Calculations on CdMoCl6 (R-3m, #166) with rev-vdW-DF2 yield a formation energy per atom of -0.97 eV atom⁻¹.
Calculations on ordered AlP0.75As0.25 (Amm2, #38) with r2SCAN+rVV10 (remark: doubtful: it includes the strain energy of another functional's geometry) yield a formation energy per atom of -0.69 eV atom⁻¹.